Simulation summary

At the PBEsol level, Ti4CN3 in #221 (remark: without LO-TO splitting) shows a top zone-centre optical mode of 625 cm-1. At the PBE0 level, zinc-blende CdS in F-43m shows a theoretical E_gap of 2.74 eV. Experiment gives it a band gap of 2.42 eV (sphalerite, 298 K).